Calculated properties

| crystal | theory | remark | grain boundary energy [J m-2] |
|---|---|---|---|
| hcp-Hf symmetric tilt GB, GB plane (11-26), tilt axis [1-100] | RPBE | the same calculation in r2SCAN missed its lab check; a lower structure may exist | 0.796 |
| Σ7 (0001) twist grain boundary in hcp Ti | RPBE | the same calculation in r2SCAN missed its lab check | 0.355 |